crystal  symmetry  case  method  remark  quadrupole coupling constant e²qQ/h of ⁷⁵As [MHz]
zinc-blende GaAs  F-43m  O on As's site next to Se on As's site, charge +1, spin 1/2, about Cs symmetry, nucleus: As with 4 Ga at 2.43 to 2.46 Å, 6.32 Å from the atom with the most spin  DD-PBE0 on HSE06 geometries  this charge is never the stable one; rough, as it's sensitive to the k-mesh  19.2